At the RPBE ΔSCF on r2SCAN+rVV10 geometries level, a surface Pt atom (bonded to 9 Pt, and to Si of the adsorbate; 0.1 Å above the adsorbate-free surface's top heavy atom) beside the adsorbed product of the step SiH4 → SiH3* + H* on pristine Pt(111) (adsorbate coverage of 0.94 per nm²) (remark: its lab check passed, but had no case like this; the program warned about the relaxation's electronic state; the product may have lower forms) shows a Pt 4f7/2 binding energy (referenced to the Fermi level, calibrated to one measured line) of 71.41 eV and a ΔBE(Pt 4f7/2) vs. the substrate peak of 0.35 eV.